Calculated properties

Ga on Ru's site in amorphous Ru37Ta37N26, mean over sites; PBEsol on r2SCAN geometries (remark: not checked against measurements; a learned potential made the glass; some hops end in hardly any well; some hops differ from the host atom's; only 1 site gave a value; sites were chosen for an easy hop of the host's atom); ΔQ relative to Ru self-diffusion (ΔE<sub>m</sub> − E<sub>b</sub>, vacancy mechanism, E<sub>b</sub> > 0 for attraction) -0.76 eV